Computed values

[DFT-PBEsol] Br6IrZn [P3] (remark: doubtful: the cells may differ in a second way, such as a distortion that only some of them made, so their differences needn't come from the stated change): energy relative to the R-3 order = -3.599 meV/atom